| formula | space group | functional | computed bandgap [eV] |
|---|---|---|---|
| tetragonal BaSrZrS4 | I4mm | r²SCAN+rVV10 | 0.77 |